DFT results

gas-phase reaction SiCl(CH$_{3}$)$_{3}$ + CH$_{3}$SH → SiCl(CH$_{3}$)$_{2}$(SCH$_{3}$) + CH$_{4}$; ωB97X-D3(BJ); internuclear separation of the reacting Si–C bond in the first reactant: 1.86 Å; Mayer bond order (MBO) of the reactive Si–C bond in the first reactant: 1.15; Hirshfeld partial charge on the Si atom of the first reactant: 0.39 e; reacting H-S bond distance in reactant 2: 1.34 Å; MBO(H–S) for the reacting bond in the second reactant: 0.98
the intermediate in the aqueous cleavage of the Si-C bond of Si(OH)3-CH3 (a cluster model of a low-k organosilicate) by HF, no further explicit waters, etchant at 1 mol/L, associative path; at this point: adduct; B3LYP-D4/C-PCM; length of the Si–C bond to the leaving group: 1.862 Å; silicon–fluorine distance in the new bond: 1.730 Å; angle between the newly formed bond and the leaving-group bond: 94 °
the intermediate in the aqueous cleavage of the Si-C bond of SiF3-C2H5 (a cluster model of a low-k film, as made or after a plasma) by OH⁻, 3 further explicit waters, etchant at 1 mol/L, associative path; at this point: adduct; B3LYP-D4/C-PCM; length of the Si–C bond to the leaving group: 1.875 Å; silicon–oxygen distance in the new bond: 1.691 Å; angle between the newly formed bond and the leaving-group bond: 123 °
the first transition state in the aqueous cleavage of the Si-C bond of SiF3-CH2F (a cluster model of a low-k film, as made or after a plasma) by HF, 3 further explicit waters, etchant at 1 mol/L, associative path; at this point: Si-F forms, Si-O forms and H transfer; B3LYP-D4/C-PCM; length of the Si–C bond to the leaving group: 1.907 Å; modulus of the imaginary frequency ω$_{i}$: 133 1/cm
transition state of the gas-phase reaction Hf(CH3)2Cp2 + SiCl(OSiH3)3 → Hf(CH3)2CpCl + Si(OSiH3)3(cyclo[CHCHCHCHCH]), singlet path, step 1 of 2; second reactant: a molecular model of a chloride; surface modeled: silica; ωB97X-D3(BJ); Si-C bond distance (bond that forms during the reaction): 2.03 Å; Mayer bond order of the Si–C bond formed in the reaction: 0.64
transition state of the gas-phase reaction Ru(cyclo[CHCHCHCHN])(EtCp) + Si(NH2)4 → Ru(cyclo[CHCHCHCHN])(NH2) + Si(NH2)3(cyclo[C(CH2CH3)CHCHCHCH]), singlet path, step 2 of 2; second reactant: a molecular model of an amino group; surface modeled: silicon nitride; ωB97X-D3(BJ); Si-C bond distance (bond that forms during the reaction): 1.90 Å; Mayer bond order of the Si–C bond formed in the reaction: 0.91
reactant complex of the gas-phase reaction Hf(CH3O)3Cp + SiH(OSiH3)3 → HfH(CH3O)3 + Si(OSiH3)3(cyclo[CHCHCHCHCH]), singlet; second reactant: a molecular model of a hydride; surface modeled: silica; ωB97X-D3(BJ); Si-C bond distance (bond that forms during the reaction): 3.80 Å; Mayer bond order of the Si–C bond formed in the reaction: 0.00
first transition state in the aqueous cleavage of the Si-C bond of SiF3-CH=CH2 (a cluster model of a low-k film, as made or after a plasma) by HF, 3 further explicit waters, etchant at 1 mol/L, associative path; at this point: Si-F forms and H transfer; B3LYP-D4/C-PCM; length of the Si–C bond to the leaving group: 1.829 Å; modulus of the imaginary frequency ω$_{i}$: 179 1/cm; forming Si–F bond distance: 2.373 Å; bond angle between the attacking and departing groups: 81 °
first transition state in the aqueous oxidation of the Si-C bond of Si(OH)F2-CH2SiH3 (a cluster model of SiC or SiCO) by H2O2 with F⁻, 3 further explicit waters, etchant at 1 mol/L, its parts already together, multistep oxidation; at this point: Si-F forms; B3LYP-D4/C-PCM; length of the Si–C bond to the leaving group: 1.843 Å; modulus of the imaginary frequency ω$_{i}$: 153 1/cm; forming Si–F bond distance: 2.335 Å; bond angle between the attacking and departing groups: 83 °
transition state of the gas-phase reaction Ru(cyclo[CHCHCHCHN])(EtCp) + SiF(OSiH3)3 → Ru(cyclo[CHCHCHCHN])F + Si(OSiH3)3(cyclo[C(CH2CH3)CHCHCHCH]), singlet path; second reactant: a molecular model of a fluoride; surface modeled: silica; ωB97X-D3(BJ); forming Si–C bond length: 2.01 Å; Mayer bond order (MBO) of the Si–C bond being formed: 0.75
third transition state in the aqueous cleavage of the Si-C bond of SiF3-CH2Cl (a cluster model of a low-k film, as made or after a plasma) by OH⁻, 3 further explicit waters, etchant at 1 mol/L, associative path; at this point: Si-C breaks and H transfer; B3LYP-D4/C-PCM; length of the Si–C bond to the leaving group: 2.424 Å; modulus of the imaginary frequency ω$_{i}$: 1119 1/cm
the first intermediate in the aqueous cleavage of the Si-C bond of SiF3-CH2NH2 (a cluster model of a low-k film, as made or after a plasma) by OH⁻, 3 further explicit waters, etchant at 1 mol/L, associative path; at this point: adduct; B3LYP-D4/C-PCM; length of the Si–C bond to the leaving group: 1.891 Å; silicon–oxygen distance in the new bond: 1.675 Å; angle between the newly formed bond and the leaving-group bond: 121 °